Computed values

According to HSE06, H interstitial in 2:1:2 (In:Ga:Zn) amorphous In-Ga-Zn oxide (realization no. 5 of the 161-atom cell, electron chemical potential at the CBM, atomic reference ½H₂) (remark: a learned potential made the glass; not checked against measurements; the trap may ionise in a larger cell; includes a lasting rearrangement of the glass) has an E_form at the most stable site (OH beside 2 trapped e⁻, q = -1) of 0.40 eV.
At the HSE06 level, H interstitial in amorphous In-Zn-O (In:Zn = 1:1) (realization no. 1 of the 162-atom cell, electron chemical potential at the CBM, atomic reference ½H₂) (remark: a learned potential made the glass; not checked against measurements; includes a lasting rearrangement of the glass) shows an E_form at the most stable site (OH beside 2 trapped e⁻, q = -1) of -0.42 eV.
At the HSE06 (relaxed in HSE06) level, an O vacancy in amorphous In-Zn oxide (In:Zn = 1:5) (150-atom sample no. 1, Fermi level at the conduction band minimum, against ½O2) (remark: a learned potential made the glass; not checked against measurements; corrected for the glass's own relaxation) shows a minimum formation energy among the sites for charge +2 of 1.86 eV.
According to DD-PBE0, H interstitial in amorphous In-W-O (In:W = 14:1) (realization no. 1 of the 156-atom cell, electron chemical potential at the CBM, atomic reference ½H₂) (remark: a learned potential made the glass; not checked against measurements) has a minimum formation energy among the sites for charge +1 of -1.27 eV and a formation energy at the most stable site in charge state -1 (hydride only at charge -1) of 0.87 eV.
At the DD-PBE0 level, interstitial H in amorphous In-Ga-Zn oxide (In:Ga:Zn = 1:1:2) (162-atom sample no. 5, Fermi level at the conduction band minimum, against ½H2) (remark: a learned potential made the glass; not checked against measurements; includes a lasting rearrangement of the glass) shows an E_form at the most stable site (OH beside 2 trapped e⁻, q = -1) of 0.14 eV.
According to HISS, a-Ga₂O₃ containing one V_O (realization no. 4 of the 180-atom cell, electron chemical potential at the CBM, atomic reference ½O₂) (remark: a learned potential made the glass; not checked against measurements) has a minimum formation energy among the sites for charge 0 of 3.24 eV.
At the HISS level, oxygen vacancy in amorphous In–Zn–O (In:Zn = 1:2) (realization no. 6 of the 156-atom cell, electron chemical potential at the CBM, atomic reference ½O₂) (remark: a learned potential made the glass; not checked against measurements) shows a minimum formation energy among the sites for charge +2 of 2.90 eV and a minimum formation energy among the sites for charge 0 of 3.22 eV.
At the r2SCAN level, oxygen vacancy in amorphous InGaZnO₄ (cooling rate 3 K/ps) (realization no. 1 of the 168-atom cell, electron chemical potential at the CBM, atomic reference ½O₂) (remark: a learned potential made the glass; not checked against measurements; corrected for the glass's own relaxation) shows a minimum formation energy among the sites for charge +2 of 1.91 eV.
At the HISS level, H interstitial in 3:2:1 (In:Ga:Zn) amorphous In-Ga-Zn oxide (realization no. 3 of the 174-atom cell, electron chemical potential at the CBM, atomic reference ½H₂) (remark: a learned potential made the glass; not checked against measurements; includes a lasting rearrangement of the glass) shows an E_form at the most stable site (OH beside 2 trapped e⁻, q = -1) of 0.53 eV.
At the DD-PBE0 level, V_O in a-In-Ga-Zn-O (In:Ga:Zn = 4:2:3) (realization no. 5 of the 168-atom cell, electron chemical potential at the CBM, atomic reference ½O₂) (remark: a learned potential made the glass; not checked against measurements) shows a minimum formation energy among the sites for charge +2 of 2.67 eV and a minimum formation energy among the sites for charge 0 of 2.51 eV.
According to r2SCAN, H interstitial in 5:1:3 (In:Ga:Zn) amorphous In-Ga-Zn oxide (realization no. 4 of the 168-atom cell, electron chemical potential at the CBM, atomic reference ½H₂) (remark: a learned potential made the glass; not checked against measurements) has a minimum formation energy among the sites for charge +1 of -1.49 eV and a formation energy at the most stable site in charge state -1 (hydride only at charge -1) of 1.14 eV.
According to HSE06, H interstitial in 1:3:2 (In:Ga:Zn) amorphous In-Ga-Zn oxide (realization no. 4 of the 168-atom cell, electron chemical potential at the CBM, atomic reference ½H₂) (remark: a learned potential made the glass; not checked against measurements) has a minimum formation energy among the sites for charge +1 of -0.73 eV, a formation energy at the most stable site in charge state -1 (hydride only at charge -1) of 0.49 eV and an E_form at the most stable site (OH beside 2 trapped e⁻, q = -1) of -0.29 eV.
According to HSE06 (relaxed in HSE06), an O vacancy in amorphous In-Zn oxide (In:Zn = 5:1) (174-atom sample no. 3, Fermi level at the conduction band minimum, against ½O2) (remark: a learned potential made the glass; not checked against measurements; corrected for the glass's own relaxation) has a minimum formation energy among the sites for charge +2 of 0.98 eV and a minimum formation energy among the sites for charge 0 of 2.18 eV.
At the HISS level, H interstitial in 1:3:6 (In:Ga:Zn) amorphous In-Ga-Zn oxide (realization no. 7 of the 154-atom cell, electron chemical potential at the CBM, atomic reference ½H₂) (remark: a learned potential made the glass; not checked against measurements) shows a minimum formation energy among the sites for charge +1 of -0.23 eV and a formation energy at the most stable site in charge state -1 (hydride only at charge -1) of -0.29 eV.
According to r2SCAN, H interstitial in amorphous Ga-Zn-O (Ga:Zn = 1:2) (averaged over samples, E_F at the CBM, relative to ½H₂) (remark: a learned potential made the glass; not checked against measurements) has a minimum formation energy among the sites for charge +1 of -0.95 eV and a formation energy at the most stable site in charge state -1 (hydride only at charge -1) of 0.29 eV.
According to HISS, oxygen vacancy in amorphous Ga–Zn–O (Ga:Zn = 5:1) (realization no. 4 of the 174-atom cell, electron chemical potential at the CBM, atomic reference ½O₂) (remark: a learned potential made the glass; not checked against measurements) has a minimum formation energy among the sites for charge +2 of 5.09 eV and a minimum formation energy among the sites for charge 0 of 2.85 eV.
According to DD-PBE0, H interstitial in amorphous In-Zn-O (In:Zn = 2:1) (realization no. 5 of the 168-atom cell, electron chemical potential at the CBM, atomic reference ½H₂) (remark: a learned potential made the glass; not checked against measurements) has a minimum formation energy among the sites for charge +1 of -1.29 eV and a formation energy at the most stable site in charge state -1 (hydride only at charge -1) of 0.40 eV.
At the r2SCAN level, H interstitial in amorphous In-Ga-O (In:Ga = 1:1) (realization no. 1 of the 180-atom cell, electron chemical potential at the CBM, atomic reference ½H₂) (remark: a learned potential made the glass; not checked against measurements) shows a minimum formation energy among the sites for charge +1 of -1.28 eV and a formation energy at the most stable site in charge state -1 (hydride only at charge -1) of 1.01 eV.
At the r2SCAN level, an O vacancy in amorphous In-Ga-Zn oxide (In:Ga:Zn = 2:3:1) (174-atom sample no. 6, Fermi level at the conduction band minimum, against ½O2) (remark: a learned potential made the glass; not checked against measurements) shows a minimum formation energy among the sites for charge +2 of 1.84 eV and a minimum formation energy among the sites for charge 0 of 2.68 eV.
According to r2SCAN, interstitial H in amorphous In-Ga-Zn oxide (In:Ga:Zn = 3:1:1) (168-atom sample no. 6, Fermi level at the conduction band minimum, against ½H2) (remark: a learned potential made the glass; not checked against measurements; the trap may ionise in a larger cell) has an E_form at the most stable site (OH beside 2 trapped e⁻, q = -1) of 0.25 eV.
According to r2SCAN, interstitial H in amorphous In-Ga-Zn oxide (In:Ga:Zn = 1:2:1) (171-atom sample no. 8, Fermi level at the conduction band minimum, against ½H2) (remark: a learned potential made the glass; not checked against measurements; includes a lasting rearrangement of the glass) has an E_form at the most stable site (OH beside 2 trapped e⁻, q = -1) of -0.52 eV.
At the r2SCAN level, H interstitial in 5:1:6 (In:Ga:Zn) amorphous In-Ga-Zn oxide (realization no. 7 of the 162-atom cell, electron chemical potential at the CBM, atomic reference ½H₂) (remark: a learned potential made the glass; not checked against measurements) shows a minimum formation energy among the sites for charge +1 of -1.47 eV and a formation energy at the most stable site in charge state -1 (hydride only at charge -1) of 0.94 eV.
According to HISS, H interstitial in amorphous Ga-Zn-O (Ga:Zn = 1:5) (realization no. 5 of the 150-atom cell, electron chemical potential at the CBM, atomic reference ½H₂) (remark: a learned potential made the glass; not checked against measurements) has a minimum formation energy among the sites for charge +1 of -0.49 eV and a formation energy at the most stable site in charge state -1 (hydride only at charge -1) of 0.15 eV.
At the HSE06 (relaxed in HSE06) level, interstitial H in amorphous In-Ga-Zn oxide (In:Ga:Zn = 1:4:1) (174-atom sample no. 8, Fermi level at the conduction band minimum, against ½H2) (remark: a learned potential made the glass; not checked against measurements) shows a minimum formation energy among the sites for charge +1 of -0.69 eV and a formation energy at the most stable site in charge state -1 (hydride only at charge -1) of 0.43 eV.
According to HSE06, an O vacancy in amorphous Ga-Zn oxide (Ga:Zn = 2:1) (168-atom sample no. 6, Fermi level at the conduction band minimum, against ½O2) (remark: a learned potential made the glass; not checked against measurements; corrected for the glass's own relaxation) has a minimum formation energy among the sites for charge 0 of 2.55 eV.
At the HISS level, an O vacancy in amorphous In-Ga oxide (In:Ga = 1:2) (180-atom sample no. 1, Fermi level at the conduction band minimum, against ½O2) (remark: a learned potential made the glass; not checked against measurements) shows a minimum formation energy among the sites for charge 0 of 2.84 eV.
At the HSE06 level, H interstitial in 2:1:3 (In:Ga:Zn) amorphous In-Ga-Zn oxide (realization no. 7 of the 162-atom cell, electron chemical potential at the CBM, atomic reference ½H₂) (remark: a learned potential made the glass; not checked against measurements; includes a lasting rearrangement of the glass) shows an E_form at the most stable site (OH beside 2 trapped e⁻, q = -1) of -0.66 eV.
At the r2SCAN level, V_O in a-In-Ga-Zn-O (In:Ga:Zn = 3:1:2) (averaged over samples, E_F at the CBM, relative to ½O₂) (remark: a learned potential made the glass; not checked against measurements) shows a minimum formation energy among the sites for charge +2 of 1.44 eV and a minimum formation energy among the sites for charge 0 of 2.58 eV.
According to DD-PBE0, oxygen vacancy in amorphous In–Ga–O (In:Ga = 3:1) (realization no. 4 of the 180-atom cell, electron chemical potential at the CBM, atomic reference ½O₂) (remark: a learned potential made the glass; not checked against measurements) has a minimum formation energy among the sites for charge +2 of 2.01 eV and a minimum formation energy among the sites for charge 0 of 2.14 eV.
At the HISS level, an O vacancy in amorphous In-Ga-Zn oxide (In:Ga:Zn = 4:1:1) (174-atom sample no. 7, Fermi level at the conduction band minimum, against ½O2) (remark: a learned potential made the glass; not checked against measurements) shows a minimum formation energy among the sites for charge +2 of 2.76 eV.
At the HSE06 level, V_O in a-In-Ga-Zn-O (In:Ga:Zn = 2:1:1) (realization no. 5 of the 171-atom cell, electron chemical potential at the CBM, atomic reference ½O₂) (remark: a learned potential made the glass; not checked against measurements; corrected for the glass's own relaxation) shows a minimum formation energy among the sites for charge +2 of 2.10 eV.
At the HSE06 (relaxed in HSE06) level, oxygen vacancy in amorphous Ga–Zn–O (Ga:Zn = 1:1) (realization no. 6 of the 162-atom cell, electron chemical potential at the CBM, atomic reference ½O₂) (remark: a learned potential made the glass; not checked against measurements) shows a minimum formation energy among the sites for charge +2 of 3.47 eV and a minimum formation energy among the sites for charge 0 of 2.77 eV.